Computed values

Formula & Symmetry & Theory & Mixing energy relative to ScPt5Sb and ScPt5As in the P4/mmm structure [meV atom⁻¹] \\
\hline
Sc2Pt10SbAs & I4/mmm & r2SCAN & 12.89 \\